DFT results

formula; space group; case; theory; remark; result
Ba5Sr2 intermetallic; -; thin (11-20)-oriented layer, about 10 Å thick ({110} on the underlying cubic axes), with La for the outermost Ba; vdW-DF3-opt2; -; D(E) averaged from about 0.2 eV below to about 0.2 eV above EF 1.698 states/eV per atom
SrMgZn2 intermetallic; R-3m, #166; -; r²SCAN; -; "D(E) averaged from about 0.2 eV below to about 0.2 eV above EF 0.514 states/eV per atom; mean magnitude of the group velocity on the Fermi surface 5.901 10⁵ m/s"
barium gold germanide BaAu3Ge; I4mm, #107; (100)-oriented surface, 11.9 Å film; HSE; -; D(E) averaged from about 0.2 eV below to about 0.2 eV above EF 0.339 states/eV per atom
Sc6GeTe5; C2/m; (010) surface, 18.3 Å film; r²SCAN; -; D(E) averaged from about 0.2 eV below to about 0.2 eV above EF 0.658 states/eV per atom
HfSb2 (hafnium diantimonide); I4/mcm, #140; (101)-oriented surface, 11.3 Å film; DFT-LDA; -; D(E) averaged from about 0.2 eV below to about 0.2 eV above EF 0.447 states/eV per atom
Sr3CaZn2 intermetallic; P4/mmm, #123; (110)-oriented surface, 10.9 Å film; r2SCAN+SOC; -; D(E) averaged from about 0.2 eV below to about 0.2 eV above EF 0.934 states/eV per atom
Ta5Mo4Co intermetallic; P4/mmm, #123; -; vdW-DF3-opt1; -; D(E) averaged from about 0.2 eV below to about 0.2 eV above EF 0.707 states/eV per atom
cesium technetium fluoride Cs2TcF6; P-3m1, #164; (11-20)-oriented surface, 9.3 Å film; r²SCAN; doubtful: the average over energy may be far from the value at the Fermi level itself, and can even change the other way; D(E) averaged from about 0.2 eV below to about 0.2 eV above EF 1.815 states/eV per atom
Ti3ZnAl intermetallic; Cmcm, #63; (001)-oriented surface, 7.8 Å film; vdW-DF-cx; -; D(E) averaged from about 0.2 eV below to about 0.2 eV above EF 1.330 states/eV per atom
VAgAl2; P4/mmm; -; HSE; -; "D(E) averaged from about 0.2 eV below to about 0.2 eV above EF 0.252 states/eV per atom; mean magnitude of the group velocity on the Fermi surface 4.470 10⁵ m/s"
hafnium niobium germanide HfNb2Ge; -; thin (001)-oriented layer, about 8 Å thick (on the ordered crystal's own axes), with V for the outermost Nb; HSE12s; -; D(E) averaged from about 0.2 eV below to about 0.2 eV above EF 0.696 states/eV per atom
Ba4Rh2AuZn intermetallic; P-6m2, #187; (11-20)-oriented surface, 4.5 Å film; r2SCAN+rVV10; -; D(E) averaged from about 0.2 eV below to about 0.2 eV above EF 0.916 states/eV per atom